## low-density a-InGaZnO4 model with ρ = 4.75 g·cm⁻³, O atom (bonded to 1 Ga and 2 Zn; 3.13 Å from the defect) at interstitial H (charge -1; as H on metal; nearest metals Zn at 1.6 Å, Zn at 1.7 Å, Ga at 3.7 Å, In at 3.8 Å and Zn at 3.9 Å)
HSE06 on r2SCAN geometries results
remark: such values missed their lab check; a learned potential made the glass; usually not the lowest form at this charge; includes a lasting rearrangement of the glass
NQCC C_Q for ¹⁷O: 5.30 MHz